First-principles data

HISS run on O vacancy with added 2 F near the interface of SiO2 on Si0.5Ge0.5(001) strained to Si, z = 0.3 Å into Si0.5Ge0.5, with z = 0 at interface 1 (remark: one site in one model; not checked against measurements) finished: total binding energy with respect to 2 isolated F atoms (positive = stable), with the charge state held at 0 = 9.86 eV, binding energy relative to 2 free F atoms (positive if bound), Fermi level at the VBM of Si0.5Ge0.5 = 9.86 eV, energy released on binding 2 free F atoms, E_F at mid-gap of Si0.5Ge0.5 = 9.86 eV, E_b(2 F), free-atom reference, positive if bound, E_F at E_C(Si0.5Ge0.5) = 9.86 eV